{"compound": "Tl3Sc5O12", "space_group": "P1", "method": "r2SCAN meta-GGA", "density ρ [g/cm3]": 6.58, "formation energy ΔEcp relative to the most competing phases [meV/atom]": 43, "cohesive energy of the solid [eV per atom]": 5.67}
{"compound": "iridium germanide Ir2Ge3", "space_group": "No. 194", "method": "r2SCAN meta-GGA", "total magnetic moment per atom [μB per atom]": 0.00}
{"compound": "zirconium osmium gold carbide Zr36OsAu17C18", "space_group": "No. 187", "method": "r2SCAN meta-GGA", "E_form [eV per atom]": -0.73}
{"compound": "delta-Gd2Si2O7", "space_group": "No. 62", "system": "(100) face", "method": "r2SCAN meta-GGA", "ionization energy [eV]": 7.40}